Task: estimate the rev-vdW-DF2 result for I adatom on W(110).
Answer: minimum adsorbate–surface I–W distance 2.83 Å